DFT results

- TlCu3Se2 (C2/m): PBEsol enthalpy of formation -0.17 eV/atom
- NaSnBr3 (Cmc21): r²SCAN+rVV10 enthalpy of formation -1.36 eV/atom